First-principles data

ordered Cu2Zn0.5Hg0.5SiSe4 in C2 by HSEsol (remark: doubtful: it includes the strain energy of another functional's geometry) -> formation energy referenced to the I-4 phases of Cu2HgSiSe4 and Cu2ZnSiSe4 3.430 meV atom⁻¹